First-principles data

When TiAgCsF₆ in P312 is calculated with r2SCAN shifted to the HSE06 gap, the refractive index at long wavelengths is 1.49, the electronic permittivity is 2.21, the refractive index at 589 nm is 1.50, the birefringence at long wavelengths is 0.024, the birefringence at 589 nm is 0.028 and the Abbe number is 45.
We ran r2SCAN+U shifted to the HSE06 gap on weberite-type GaNiNa₂F₇ and found that its refractive index at long wavelengths is 1.43, its electronic permittivity is 2.03, its refractive index at 589 nm is 1.43, its birefringence at long wavelengths is 0.007, its birefringence at 589 nm is 0.007 and its Abbe number is 81.
We ran r2SCAN+U shifted to the HSE06 gap on Cs2LiMo3F12 in R-3m and found that its refractive index at long wavelengths is 1.56, its electronic permittivity is 2.43, its refractive index at 589 nm is 1.57, its birefringence at long wavelengths is 0.036, its birefringence at 589 nm is 0.037 and its Abbe number is 53.
We ran r2SCAN shifted to the HSE06 gap on CaMgCdF6 in P42nm and found that its refractive index at long wavelengths is 1.44, its electronic permittivity is 2.08, its refractive index at 589 nm is 1.45, its birefringence at long wavelengths is 0.023, its birefringence at 589 nm is 0.023 and its Abbe number is 90.
We ran r2SCAN shifted to the HSE06 gap on Bi₂CaLi₄ in R3̄m and found that its refractive index at long wavelengths is 3.16, its electronic permittivity is 9.98, its refractive index at 589 nm is 4.33, its birefringence at long wavelengths is 0.064, its birefringence at 589 nm is 0.268 and its onset of direct absorption at 1 per μm is 1.58 eV.
We ran r2SCAN shifted to the HSE06 gap + spin-orbit coupling on Cs2HfIBr5 in I4mm and found that its refractive index at long wavelengths is 1.91, its electronic permittivity is 3.65, its refractive index at 589 nm is 1.98, its birefringence at long wavelengths is 0.030, its birefringence at 589 nm is 0.042 and its Abbe number is 18.
We ran r2SCAN+rVV10 shifted to the HSE06 gap on Sr₈P₅H in I4̄ and found that its refractive index at long wavelengths is 2.63, its electronic permittivity is 6.91, its refractive index at 589 nm is 3.06, its birefringence at long wavelengths is 0.068, its birefringence at 589 nm is 0.130 and its onset of direct absorption at 1 per μm is 2.39 eV.
When Mn₂MgO₄ in Cc is calculated with r2SCAN+U shifted to the HSE06 gap, the refractive index at long wavelengths is 2.18, the electronic permittivity is 4.74, the refractive index at 589 nm is 2.34, the birefringence at long wavelengths is 0.129, the birefringence at 589 nm is 0.217 and the onset of direct absorption at 1 per μm is 2.45 eV.
When C₂H₈ClNS in P2₁/c is calculated with r2SCAN+rVV10 shifted to the HSE06 gap, the refractive index at long wavelengths is 1.67, the electronic permittivity is 2.78, the refractive index at 589 nm is 1.69, the birefringence at long wavelengths is 0.062, the birefringence at 589 nm is 0.066 and the Abbe number is 46.
When C₁₈H₂₈CuN₆O₁₀ in P1̄ is calculated with r2SCAN+rVV10 shifted to the HSE06 gap, the refractive index at long wavelengths is 1.69, the electronic permittivity is 2.86, the refractive index at 589 nm is 1.75, the birefringence at long wavelengths is 0.319, the birefringence at 589 nm is 0.397 and the onset of direct absorption at 1 per μm is 2.25 eV.
We ran r2SCAN+rVV10 shifted to the HSE06 gap on BaAsS2 in P21/c and found that its refractive index at long wavelengths is 2.50, its electronic permittivity is 6.25, its refractive index at 589 nm is 2.90, its birefringence at long wavelengths is 0.155, its birefringence at 589 nm is 0.186 and its onset of direct absorption at 1 per μm is 2.09 eV.
We ran r2SCAN shifted to the HSE06 gap + spin-orbit coupling on ScBi₂Na₃O₆ in C2/m and found that its refractive index at long wavelengths is 2.25, its electronic permittivity is 5.07, its refractive index at 589 nm is 2.39, its birefringence at long wavelengths is 0.217, its birefringence at 589 nm is 0.246 and its onset of direct absorption at 1 per μm is 3.06 eV.